{"compound": "Ag2ZnAl", "space_group": "Imm2", "method": "r2SCAN", "V_zz(Zn) [×10²¹ V/m²]": -0.15, "EFG asymmetry parameter η at the Zn site": 0.44, "magnitude of the Zn quadrupole coupling constant [MHz]": 0.429, "highest-frequency Zn NQR line [MHz]": 0.124, "V_zz(Al) [×10²¹ V/m²]": -0.45, "EFG asymmetry parameter η at the Al site": 0.09}
{"compound": "Ti8CrGa2", "space_group": "Immm", "method": "r2SCAN", "V_zz(Cr) [×10²¹ V/m²]": -6.06, "EFG asymmetry parameter η at the Cr site": 0.62, "magnitude of the Cr quadrupole coupling constant [MHz]": 22.0, "highest-frequency Cr NQR line [MHz]": 11.7, "V_zz(Ga) [×10²¹ V/m²]": 2.36, "EFG asymmetry parameter η at the Ga site": 0.68}
{"compound": "LaMnFeGe2", "space_group": "I-4m2", "method": "r2SCAN", "V_zz(La) [×10²¹ V/m²]": -1.85, "EFG asymmetry parameter η at the La site": 0.71, "magnitude of the La quadrupole coupling constant [MHz]": 9.21, "highest-frequency La NQR line [MHz]": 1.87, "V_zz(Mn) [×10²¹ V/m²]": 1.09, "EFG asymmetry parameter η at the Mn site": 0.56}
{"compound": "6H-Ba₃ZnSb₂O₉", "method": "r2SCAN", "V_zz(Zn) [×10²¹ V/m²]": 0.22, "EFG asymmetry parameter η at the Zn site": 0.00, "magnitude of the Zn quadrupole coupling constant [MHz]": 0.654, "highest-frequency Zn NQR line [MHz]": 0.196, "V_zz(Sb) [×10²¹ V/m²]": 1.76, "EFG asymmetry parameter η at the Sb site": 0.00}
{"compound": "RbYHgI₆", "space_group": "No. 149", "method": "r2SCAN+rVV10", "V_zz(Rb) [×10²¹ V/m²]": -0.65, "EFG asymmetry parameter η at the Rb site": 0.00, "magnitude of the Rb quadrupole coupling constant [MHz]": 2.11, "highest-frequency Rb NQR line [MHz]": 1.05, "V_zz(Y) [×10²¹ V/m²]": -0.46, "EFG asymmetry parameter η at the Y site": 0.00}
{"compound": "C₃₀H₂₄CoN₈O₁₀", "space_group": "No. 2", "method": "r2SCAN+rVV10", "V_zz(Co) [×10²¹ V/m²]": -2.24, "EFG asymmetry parameter η at the Co site": 0.40, "magnitude of the Co quadrupole coupling constant [MHz]": 22.7, "highest-frequency Co NQR line [MHz]": 4.79}
{"compound": "La₃Ni₂Ga₄", "space_group": "No. 12", "method": "r2SCAN", "V_zz(Ni) [×10²¹ V/m²]": -2.09, "EFG asymmetry parameter η at the Ni site": 0.86, "magnitude of the Ni quadrupole coupling constant [MHz]": 8.19, "highest-frequency Ni NQR line [MHz]": 4.57}
{"compound": "La₆Ru₂Ge", "space_group": "No. 15", "method": "r2SCAN", "V_zz(Ru) [×10²¹ V/m²]": 13.0, "EFG asymmetry parameter η at the Ru site": 0.08, "magnitude of the Ru quadrupole coupling constant [MHz]": 145, "highest-frequency Ru NQR line [MHz]": 43.4, "V_zz(Ge) [×10²¹ V/m²]": -7.78, "EFG asymmetry parameter η at the Ge site": 0.55}
{"compound": "LiRh₃", "space_group": "No. 44", "method": "r2SCAN", "V_zz(Li) [×10²¹ V/m²]": 0.12, "EFG asymmetry parameter η at the Li site": 0.01, "magnitude of the Li quadrupole coupling constant [MHz]": 0.115, "highest-frequency Li NQR line [MHz]": 0.058}
{"compound": "HfZr2TiN4", "space_group": "P2/m", "method": "r2SCAN", "V_zz(Hf) [×10²¹ V/m²]": 2.27, "EFG asymmetry parameter η at the Hf site": 0.42, "magnitude of the Hf quadrupole coupling constant [MHz]": 185, "highest-frequency Hf NQR line [MHz]": 39.0, "V_zz(Ti) [×10²¹ V/m²]": -0.21, "EFG asymmetry parameter η at the Ti site": 0.25}
{"compound": "CaWO4", "space_group": "I41/a", "method": "r2SCAN", "V_zz(O) [×10²¹ V/m²]": 2.42, "EFG asymmetry parameter η at the O site": 0.46, "magnitude of the O quadrupole coupling constant [MHz]": 1.50, "highest-frequency O NQR line [MHz]": 0.432}
{"compound": "FrCuThTe₃", "space_group": "No. 63", "method": "r2SCAN+rVV10", "V_zz(Th) [×10²¹ V/m²]": -2.47, "EFG asymmetry parameter η at the Th site": 0.44, "magnitude of the Th quadrupole coupling constant [MHz]": 186, "highest-frequency Th NQR line [MHz]": 53.8}
{"compound": "NaCa₂YCl₈", "space_group": "No. 10", "method": "r2SCAN+rVV10", "V_zz(Na) [×10²¹ V/m²]": -0.57, "EFG asymmetry parameter η at the Na site": 0.55, "magnitude of the Na quadrupole coupling constant [MHz]": 1.43, "highest-frequency Na NQR line [MHz]": 0.750, "V_zz(Ca) [×10²¹ V/m²]": -0.80, "EFG asymmetry parameter η at the Ca site": 0.26}
{"compound": "Ag3Ti3S8", "space_group": "R-3m", "method": "r2SCAN", "V_zz(Ti) [×10²¹ V/m²]": 3.24, "EFG asymmetry parameter η at the Ti site": 0.21, "magnitude of the Ti quadrupole coupling constant [MHz]": 19.3, "highest-frequency Ti NQR line [MHz]": 4.13}
{"compound": "selenate jarosite RbFe₃(SeO₄)₂(OH)₆", "method": "r2SCAN+U", "V_zz(Rb) [×10²¹ V/m²]": -1.04, "EFG asymmetry parameter η at the Rb site": 0.03, "magnitude of the Rb quadrupole coupling constant [MHz]": 3.34, "highest-frequency Rb NQR line [MHz]": 1.67, "V_zz(Fe) [×10²¹ V/m²]": 6.11, "EFG asymmetry parameter η at the Fe site": 0.31}
{"compound": "Ca₂CdUS₆", "space_group": "No. 146", "method": "r2SCAN+rVV10", "V_zz(Cd) [×10²¹ V/m²]": 1.94, "EFG asymmetry parameter η at the Cd site": 0.00, "V_zz(U) [×10²¹ V/m²]": -5.76, "EFG asymmetry parameter η at the U site": 0.00}